DFT results

- amorphous SiO2 with 4.1 OH per nm², bis(1-dimethylamino-2-propoxo)nickel adsorbed on a full inhibitor layer of (dimethylamino)trimethylsilane (bound by SiMe3(NMe2) + H* → SiC3H9* + C2H7N; 2.8 per nm²), less one molecule per cell,, 1.45 nm² cell, gas at 10 Pa: transition-state theory on r²SCAN+rVV10 (remark: not checked against measurements; one patch of a glass that a learned potential made; the slab has a lower form; with estimated vibrations) log10 of the equilibrium site occupancy (fraction of sites) by the intact molecule at 250 °C, neglecting reactions -6.9
- TiN(111), with a full layer of O in the places of the next N, and H on one O in three, carrying the product of O-H* + MoF6 → O-MoF5* + HF, H2 adsorbed, 0.93 nm² cell, gas at 10 Pa: transition-state theory on optB88-vdW//r²SCAN+rVV10 (remark: not checked against measurements) log10 of the equilibrium site occupancy (fraction of sites) by the intact molecule at 250 °C, neglecting reactions -6.9
- clean Cu(111), (1-ethyl-1,4-cyclohexadiene)(ethylbenzene)ruthenium adsorbed on a full inhibitor layer of acetic acid (bound by AcOH → C2H3O2* + ½ H2; 6.7 per nm²), 1.48 nm² cell, gas at 10 Pa: transition-state theory on rev-vdW-DF2//r²SCAN+rVV10 (remark: not checked against measurements; with estimated vibrations) log10 of the equilibrium site occupancy (fraction of sites) by the intact molecule at 250 °C, neglecting reactions -11.3
- clean Ru(0001), H2 adsorbed on a full inhibitor layer of 1-hexyne (bound by BuCCH → C6H9* + ½ H2; 6.3 per nm²), 1.57 nm² cell, gas at 10 Pa: transition-state theory on rev-vdW-DF2//r²SCAN+rVV10 (remark: r2SCAN+rVV10 missed its lab check on layers' densities and losses) log10 of the equilibrium site occupancy (fraction of sites) by the intact molecule at 250 °C, neglecting reactions -6.8
- amorphous HfO2 with 6.7 OH/nm², bis(ethylbenzene)molybdenum adsorbed, 1.19 nm² cell, gas at 10 Pa: transition-state theory on HSE06-D3(BJ)//r²SCAN+rVV10 (remark: not checked against measurements; crowded by its periodic images; one patch of a glass that a learned potential made) log10 of the equilibrium site occupancy (fraction of sites) by the intact molecule at 250 °C, neglecting reactions 0.0
- clean W(110), Mo(C6H6)2 adsorbed on a full inhibitor layer of aniline (bound by aniline → C6H6N* + ½ H2; 2.7 per nm²), 1.48 nm² cell, gas at 10 Pa: transition-state theory on r²SCAN+rVV10 (remark: not checked against measurements; a structure isn't fully relaxed; with estimated vibrations) log10 of the equilibrium site occupancy (fraction of sites) by the intact molecule at 250 °C, neglecting reactions -5.6